| Formula | Space group | Theory | Energy of mixing ΔE_mix (reference states: TaNb2Ru9 and TaW2Ru9, both in space group P-3m1) [meV atom⁻¹] |
|---|---|---|---|
| TaNbWRu9 | P3m1 | PET-OMat-S (machine-learned potential) | -2.679 |